| Compound | Case | Method | Remark | Result |
|---|---|---|---|---|
| clean Mo(110) | reaction MoO2Cl2 → MoO2Cl* + Cl* at a full inhibitor layer of phenylphosphonic acid (bound by PhPO3H2 → PC6H6O3* + ½ H2; 2.0 per nm²), supercell area 1.54 nm², p_gas = 10 Pa | transition-state theory on optB88-vdW//r2SCAN+rVV10 | not checked against measurements; an unconfirmed saddle; other bonds change too; the product can fall back, so it assumes a further step that takes 1 s; with estimated vibrations | log10(net TOF / s⁻¹) at 250 °C, without competing reactions -7.1; log10(net TOF / s⁻¹) at 400 °C, without competing reactions -5.5; log10(net TOF / s⁻¹) at 550 °C, without competing reactions -5.2 |
| bare TiN(100) | reaction [C4H9S]* + Mo(CO)6 → [C4H9S]Mo(CO)5* + CO at a full inhibitor layer of butanethiol (bound by BuSH → C4H9S* + ½ H2; 5.6 per nm²), 1.78 nm² cell, gas at 10 Pa | transition-state theory on optB88-vdW//r2SCAN+rVV10 | not checked against measurements; from a constrained structure, not a true saddle; its electronic state is in doubt; the final products' energy is unknown; the reference layer relaxed to a lower form; with estimated vibrations | log10(net TOF / s⁻¹) at 150 °C, without competing reactions -59.1; log10(net TOF / s⁻¹) at 250 °C, without competing reactions -48.2; log10(net TOF / s⁻¹) at 350 °C, without competing reactions -40.7 |
| model of the native oxide film on cobalt, wurtzite CoO(0001) with bridging OH at a surface density of 5.7 nm⁻² | MoO2Cl2 adsorbed on a full inhibitor layer of 3-hexyne (bound by hexyne + H* → C6H11*; 2.8 per nm²), less one molecule per cell,, supercell area 1.40 nm², p_gas = 10 Pa | transition-state theory on r2SCAN+rVV10 | not checked against measurements; with estimated vibrations | log10 of the equilibrium site occupancy (fraction of sites) by the intact molecule at 400 °C, neglecting reactions 0.0 |
| Si0.5Ge0.5(100) with Si–Ge dimers each carrying OH on the Si and H on the Ge, the OH alternating sides along the row | reaction MoO2Cl2 → MoOCl2(H)* + O* (in which the surface's Si-Ge bond parts, with what it took from the surface in brackets) at a full inhibitor layer of (dimethylamino)trimethylsilane (bound by SiMe3(NMe2) + H* → SiC3H9* + C2H7N; 3.3 per nm²), less one molecule per cell,, supercell area 1.22 nm², p_gas = 10 Pa | transition-state theory on HSE06-D3(BJ)//r2SCAN+rVV10 | not checked against measurements; a structure isn't fully relaxed; from a constrained structure, not a true saddle; one random arrangement of the alloy; with estimated vibrations | log10 of the first-order rate constant for reaction of the adsorbed species, in s⁻¹, at 400 °C 3.7 |